DFT results

- α-aluminum oxide [R-3c], V_O-Y_Al, total magnetic moment 1 μB for q = -1 and 0 μB for q = -2: hybrid DFT (HSE06) (remark: the spin is unsure; such values missed their lab check) energy released on relaxing charge state -1 from the equilibrium geometry of charge state -2 to its own 1.21 eV, Huang–Rhys factor in charge state -1, starting from the geometry of charge state -2 20, ħΩ (charge -1, -1/-2 configuration coordinate) 51 meV, energy released on relaxing charge state -2 from the equilibrium geometry of charge state -1 to its own 1.16 eV, Huang–Rhys factor in charge state -2, starting from the geometry of charge state -1 19, ħΩ (charge -2, -1/-2 configuration coordinate) 51 meV
- anatase (titanium dioxide), V_Ti, N↑ − N↓ equivalent to 0 μB at q = -2 and 1 μB at q = -3, higher-lying local minimum at q = -2: DFT (r2SCAN) (remark: one charge is never the lowest (negative U); from an extrapolated curve; such values missed their lab check) energy released on relaxing charge state -2 from the equilibrium geometry of charge state -3 to its own 1.39 eV, energy released on relaxing charge state -3 from the equilibrium geometry of charge state -2 to its own 3.77 eV
- alpha-quartz SiO2 [P3221], S on O's site next to Zr on Si's site, net spin 1 μB at charge +3 and 0 μB at charge +2, in a metastable form at charge +3: hybrid DFT (HSE06) (remark: it has rearranged away from the named sites; an unsure charge correction; such values missed their lab check) energy released on relaxing charge state +3 from the equilibrium geometry of charge state +2 to its own 1.15 eV, Huang–Rhys factor in charge state +3, starting from the geometry of charge state +2 32, ħΩ (charge +3, +3/+2 configuration coordinate) 28 meV, energy released on relaxing charge state +2 from the equilibrium geometry of charge state +3 to its own 1.46 eV, Huang–Rhys factor in charge state +2, starting from the geometry of charge state +3 41, ħΩ (charge +2, +3/+2 configuration coordinate) 30 meV
- 4H-SiC [P63mc], Mg on Si's site next to interstitial H, on the quasi-cubic site of Si, net spin 1 μB at charge 0 and 0 μB at charge -1: HISS (remark: such values missed their lab check) energy released on relaxing charge state 0 from the equilibrium geometry of charge state -1 to its own 0.42 eV, Huang–Rhys factor in charge state 0, starting from the geometry of charge state -1 6.2, ħΩ (charge 0, 0/-1 configuration coordinate) 60 meV, energy released on relaxing charge state -1 from the equilibrium geometry of charge state 0 to its own 0.48 eV, Huang–Rhys factor in charge state -1, starting from the geometry of charge state 0 6.8, ħΩ (charge -1, 0/-1 configuration coordinate) 64 meV
- tetragonal STO, Pt_Ti, total magnetic moment 0 μB for q = 0 and 1 μB for q = -1: DD-r2SCAN (remark: depends on the cell's size; may include a distortion of the host itself; from an extrapolated curve; such values missed their lab check) energy released on relaxing charge state -1 from the equilibrium geometry of charge state 0 to its own 1.36 eV, Huang–Rhys factor in charge state -1, starting from the geometry of charge state 0 39
- zinc-blende aluminum arsenide, Co_Al, total magnetic moment 2 μB for q = 0 and 3 μB for q = -1: DFT (r2SCAN) (remark: from an extrapolated curve; such values missed their lab check) energy released on relaxing charge state 0 from the equilibrium geometry of charge state -1 to its own 0.08 eV, Huang–Rhys factor in charge state 0, starting from the geometry of charge state -1 4.4
- HfZrO4 [Pc], Sb on Hf's site, net spin 1 μB at charge -4 and 0 μB at charge -5: HISS (remark: one charge is never the lowest (negative U); the same atoms are lower as another defect; an unsure charge correction; such values missed their lab check) energy released on relaxing charge state -4 from the equilibrium geometry of charge state -5 to its own 1.33 eV, Huang–Rhys factor in charge state -4, starting from the geometry of charge state -5 50, ħΩ (charge -4, -4/-5 configuration coordinate) 23 meV, energy released on relaxing charge state -5 from the equilibrium geometry of charge state -4 to its own 1.26 eV, Huang–Rhys factor in charge state -5, starting from the geometry of charge state -4 42, ħΩ (charge -5, -4/-5 configuration coordinate) 25 meV
- zinc-blende aluminum antimonide, N_Sb: DD-RSH-CAM (remark: unreliable, as a larger cell changes the relaxation energy greatly) relaxation energy for hole capture in charge state -1 0.07 eV
- diamond cubic silicon [Fd-3m], N_i-C_Si, total magnetic moment 0 μB for q = +1 and 1 μB for q = 0: hybrid DFT (HSE06) (remark: such values missed their lab check) energy released on relaxing charge state +1 from the equilibrium geometry of charge state 0 to its own 0.25 eV, Huang–Rhys factor in charge state +1, starting from the geometry of charge state 0 9.6, ħΩ (charge +1, +1/0 configuration coordinate) 26 meV, energy released on relaxing charge state 0 from the equilibrium geometry of charge state +1 to its own 0.16 eV, Huang–Rhys factor in charge state 0, starting from the geometry of charge state +1 5.6, ħΩ (charge 0, +1/0 configuration coordinate) 29 meV
- m-zirconium dioxide, Sn_Zr, total magnetic moment 1 μB for q = -1 and 0 μB for q = -2: hybrid DFT (HSE06) (remark: one charge is never the lowest (negative U); such values missed their lab check) energy released on relaxing charge state -1 from the equilibrium geometry of charge state -2 to its own 1.14 eV, Huang–Rhys factor in charge state -1, starting from the geometry of charge state -2 23, ħΩ (charge -1, -1/-2 configuration coordinate) 44 meV, energy released on relaxing charge state -2 from the equilibrium geometry of charge state -1 to its own 1.03 eV, Huang–Rhys factor in charge state -2, starting from the geometry of charge state -1 21, ħΩ (charge -2, -1/-2 configuration coordinate) 42 meV
- sinoite (disilicon dinitride oxide), Bi_Si, N↑ − N↓ equivalent to 1 μB at q = -2 and 0 μB at q = -3, higher-lying local minimum at q = -2: HISS (remark: it has rearranged away from the named sites; one charge is never the lowest (negative U); the same atoms are lower as another defect; such values missed their lab check) energy released on relaxing charge state -2 from the equilibrium geometry of charge state -3 to its own 1.28 eV, energy released on relaxing charge state -3 from the equilibrium geometry of charge state -2 to its own 1.85 eV
- beta-silicon nitride [P63/m], H_i-V_Si, N↑ − N↓ equivalent to 0 μB at q = +1 and 1 μB at q = 0, higher-lying local minimum at q = 0: HISS (remark: the same atoms are lower as another defect; such values missed their lab check) energy released on relaxing charge state +1 from the equilibrium geometry of charge state 0 to its own 1.56 eV, Huang–Rhys factor in charge state +1, starting from the geometry of charge state 0 23, ħΩ (charge +1, +1/0 configuration coordinate) 63 meV, energy released on relaxing charge state 0 from the equilibrium geometry of charge state +1 to its own 1.39 eV, Huang–Rhys factor in charge state 0, starting from the geometry of charge state +1 19, ħΩ (charge 0, +1/0 configuration coordinate) 69 meV
- zinc-blende Si0.5Ge0.5, V_Si-B_Si, alloy with ordered site occupancy, spin-only moment 2 μ_B at charge state -1, 1 μ_B at charge state -2: DFT (r2SCAN) (remark: the spin is unsure; the pair isn't bound at some charges; such values missed their lab check) energy released on relaxing charge state -1 from the equilibrium geometry of charge state -2 to its own 0.13 eV, Huang–Rhys factor in charge state -1, starting from the geometry of charge state -2 11, ħΩ (charge -1, -1/-2 configuration coordinate) 12 meV, energy released on relaxing charge state -2 from the equilibrium geometry of charge state -1 to its own 0.08 eV, Huang–Rhys factor in charge state -2, starting from the geometry of charge state -1 8.9, ħΩ (charge -2, -1/-2 configuration coordinate) 9 meV
- monoclinic HfO2 [P21/c], W on Hf's site next to a vacancy of Hf, net spin 2 μB at charge +2 and 1 μB at charge +1: DFT (r2SCAN) (remark: the same atoms are lower as another defect; the pair isn't bound at some charges; from an extrapolated curve; such values missed their lab check) energy released on relaxing charge state +2 from the equilibrium geometry of charge state +1 to its own 1.15 eV, Huang–Rhys factor in charge state +2, starting from the geometry of charge state +1 38
- c-boron nitride, N_B, total magnetic moment 0 μB for q = 0 and 1 μB for q = -1: HISS (remark: a lower electronic state was found; from an extrapolated curve; such values missed their lab check) energy released on relaxing charge state -1 from the equilibrium geometry of charge state 0 to its own 2.80 eV, Huang–Rhys factor in charge state -1, starting from the geometry of charge state 0 34
- bixbyite indium(III) oxide [Ia-3], H_i-N_O, N↑ − N↓ equivalent to 1 μB at q = +1 and 0 μB at q = 0, higher-lying local minimum at q = +1: hybrid DFT (HSE06) (remark: one charge is never the lowest (negative U); such values missed their lab check) energy released on relaxing charge state +1 from the equilibrium geometry of charge state 0 to its own 0.74 eV, Huang–Rhys factor in charge state +1, starting from the geometry of charge state 0 21, ħΩ (charge +1, +1/0 configuration coordinate) 29 meV, energy released on relaxing charge state 0 from the equilibrium geometry of charge state +1 to its own 0.96 eV, Huang–Rhys factor in charge state 0, starting from the geometry of charge state +1 25, ħΩ (charge 0, +1/0 configuration coordinate) 34 meV
- 2H-tungsten diselenide, H_i, total magnetic moment 0 μB for q = +1 and 1 μB for q = 0: HISS (remark: such values missed their lab check) energy released on relaxing charge state +1 from the equilibrium geometry of charge state 0 to its own 0.44 eV, Huang–Rhys factor in charge state +1, starting from the geometry of charge state 0 25, ħΩ (charge +1, +1/0 configuration coordinate) 17 meV, energy released on relaxing charge state 0 from the equilibrium geometry of charge state +1 to its own 0.31 eV, Huang–Rhys factor in charge state 0, starting from the geometry of charge state +1 23, ħΩ (charge 0, +1/0 configuration coordinate) 14 meV
- bromellite (beryllium oxide), B_Be, total magnetic moment 0 μB for q = -1 and 1 μB for q = -2: DD-r2SCAN (remark: it has rearranged away from the named sites; one charge is never the lowest (negative U); from an extrapolated curve; such values missed their lab check) energy released on relaxing charge state -2 from the equilibrium geometry of charge state -1 to its own 4.46 eV
- hexagonal lanthana, Ni_La, total magnetic moment 5 μB for q = +2 and 4 μB for q = +1: hybrid DFT (HSE06) (remark: the same atoms are lower as another defect; the spin is unsure; from an extrapolated curve; such values missed their lab check) energy released on relaxing charge state +2 from the equilibrium geometry of charge state +1 to its own 1.03 eV
- cubic cerium dioxide, Sc_Ce, total magnetic moment 3 μB for q = +2 and 2 μB for q = +1: HISS (remark: the same atoms are lower as another defect; such values missed their lab check) energy released on relaxing charge state +2 from the equilibrium geometry of charge state +1 to its own 1.21 eV, Huang–Rhys factor in charge state +2, starting from the geometry of charge state +1 43, ħΩ (charge +2, +2/+1 configuration coordinate) 25 meV, energy released on relaxing charge state +1 from the equilibrium geometry of charge state +2 to its own 1.26 eV, Huang–Rhys factor in charge state +1, starting from the geometry of charge state +2 41, ħΩ (charge +1, +2/+1 configuration coordinate) 28 meV
- B4 zinc oxide, P_O, total magnetic moment 0 μB for q = +1 and 1 μB for q = 0: DFT (r2SCAN) (remark: one charge is never the lowest (negative U); the spin is unsure; a lower electronic state was found; such values missed their lab check) energy released on relaxing charge state +1 from the equilibrium geometry of charge state 0 to its own 0.47 eV
- zinc-blende indium phosphide, P_In, N↑ − N↓ equivalent to 1 μB at q = +1 and 0 μB at q = 0, higher-lying local minimum at q = 0: HISS (remark: such values missed their lab check) energy released on relaxing charge state +1 from the equilibrium geometry of charge state 0 to its own 0.25 eV, Huang–Rhys factor in charge state +1, starting from the geometry of charge state 0 17, ħΩ (charge +1, +1/0 configuration coordinate) 13 meV, energy released on relaxing charge state 0 from the equilibrium geometry of charge state +1 to its own 0.25 eV, Huang–Rhys factor in charge state 0, starting from the geometry of charge state +1 16, ħΩ (charge 0, +1/0 configuration coordinate) 14 meV
- hafnon (hafnium silicate), N_O, total magnetic moment 1 μB for q = 0 and 0 μB for q = -1: DD-r2SCAN (remark: such values missed their lab check) energy released on relaxing charge state 0 from the equilibrium geometry of charge state -1 to its own 1.33 eV, Huang–Rhys factor in charge state 0, starting from the geometry of charge state -1 34, ħΩ (charge 0, 0/-1 configuration coordinate) 33 meV, energy released on relaxing charge state -1 from the equilibrium geometry of charge state 0 to its own 1.32 eV, Huang–Rhys factor in charge state -1, starting from the geometry of charge state 0 32, ħΩ (charge -1, 0/-1 configuration coordinate) 35 meV
- C [Fd-3m], Al on C's site next to a vacancy of C, net spin 0 μB at charge +1 and 1 μB at charge 0: hybrid DFT (HSE06) (remark: such values missed their lab check) energy released on relaxing charge state +1 from the equilibrium geometry of charge state 0 to its own 0.14 eV, Huang–Rhys factor in charge state +1, starting from the geometry of charge state 0 1.9, ħΩ (charge +1, +1/0 configuration coordinate) 74 meV, energy released on relaxing charge state 0 from the equilibrium geometry of charge state +1 to its own 0.14 eV, Huang–Rhys factor in charge state 0, starting from the geometry of charge state +1 1.8, ħΩ (charge 0, +1/0 configuration coordinate) 78 meV
- rutile tin dioxide [P42/mnm], Cd_Sn, total magnetic moment 1 μB for q = -1 and 0 μB for q = -2: HISS (remark: such values missed their lab check) energy released on relaxing charge state -1 from the equilibrium geometry of charge state -2 to its own 0.94 eV, Huang–Rhys factor in charge state -1, starting from the geometry of charge state -2 29, ħΩ (charge -1, -1/-2 configuration coordinate) 27 meV, energy released on relaxing charge state -2 from the equilibrium geometry of charge state -1 to its own 1.40 eV, Huang–Rhys factor in charge state -2, starting from the geometry of charge state -1 41, ħΩ (charge -2, -1/-2 configuration coordinate) 30 meV
- IGZO [P2/m], V_Zn-Mg_Zn, ordered cations, spin moment of 1 μB in the -1 charge state and 0 μB in the -2 charge state: DFT (r2SCAN) (remark: one charge is never the lowest (negative U); from an extrapolated curve; such values missed their lab check) energy released on relaxing charge state -1 from the equilibrium geometry of charge state -2 to its own 0.36 eV, Huang–Rhys factor in charge state -1, starting from the geometry of charge state -2 7.6
- diamond-cubic germanium [Fd-3m], V_Ge-Si_Ge, total magnetic moment 2 μB for q = -2 and 1 μB for q = -3: DD-r2SCAN (remark: the spin is unsure; the pair isn't bound at some charges; depends on the cell's size; such values missed their lab check) energy released on relaxing charge state -2 from the equilibrium geometry of charge state -3 to its own 0.05 eV, Huang–Rhys factor in charge state -2, starting from the geometry of charge state -3 5.0, ħΩ (charge -2, -2/-3 configuration coordinate) 10 meV, energy released on relaxing charge state -3 from the equilibrium geometry of charge state -2 to its own 0.07 eV, Huang–Rhys factor in charge state -3, starting from the geometry of charge state -2 6.1, ħΩ (charge -3, -2/-3 configuration coordinate) 11 meV
- rock-salt magnesium oxide, B_Mg, total magnetic moment 0 μB for q = +1 and 1 μB for q = 0: HISS (remark: such values missed their lab check) energy released on relaxing charge state +1 from the equilibrium geometry of charge state 0 to its own 2.17 eV, Huang–Rhys factor in charge state +1, starting from the geometry of charge state 0 26, ħΩ (charge +1, +1/0 configuration coordinate) 81 meV, ħΩ (charge 0, +1/0 configuration coordinate) 81 meV, photoluminescence linewidth at 0 K for recombination of a valence-band hole with the defect in charge state 0 0.95 eV
- monoclinic gallium(III) oxide, V_Ga-S_O, Ga site with 4 O neighbours at a mean 1.84 Å and O site with 3 Ga neighbours at a mean 1.87 Å, magnetic moment 0 μ_B at q = +3 and 1 μ_B at q = +2: DD-r2SCAN (remark: it has rearranged away from the named sites; the same atoms are lower as another defect; one charge is never the lowest (negative U); from an extrapolated curve; such values missed their lab check) energy released on relaxing charge state +2 from the equilibrium geometry of charge state +3 to its own 1.69 eV
- wurtzite gallium nitride [P63mc], Zn_Ga-Li_Ga, total magnetic moment 2 μB for q = -1 and 1 μB for q = -2: DD-r2SCAN (remark: the pair isn't bound at some charges; from an extrapolated curve; such values missed their lab check) energy released on relaxing charge state -1 from the equilibrium geometry of charge state -2 to its own 0.64 eV, Huang–Rhys factor in charge state -1, starting from the geometry of charge state -2 15
- C-type Y2O3, Mn-for-Y substitution, on the Y site with 6 O neighbours at a mean 2.28 Å, net spin 4 μB at charge +2 and 3 μB at charge +1: hybrid DFT (HSE06) (remark: the same atoms are lower as another defect; from an extrapolated curve; such values missed their lab check) energy released on relaxing charge state +2 from the equilibrium geometry of charge state +1 to its own 1.00 eV, Huang–Rhys factor in charge state +2, starting from the geometry of charge state +1 27
- 2H-aluminum nitride, V_N-Si_Al, total magnetic moment 1 μB for q = +1 and 0 μB for q = 0: DFT (r2SCAN) (remark: such values missed their lab check) energy released on relaxing charge state +1 from the equilibrium geometry of charge state 0 to its own 0.81 eV, Huang–Rhys factor in charge state +1, starting from the geometry of charge state 0 16, ħΩ (charge +1, +1/0 configuration coordinate) 43 meV, energy released on relaxing charge state 0 from the equilibrium geometry of charge state +1 to its own 0.76 eV, Huang–Rhys factor in charge state 0, starting from the geometry of charge state +1 14, ħΩ (charge 0, +1/0 configuration coordinate) 45 meV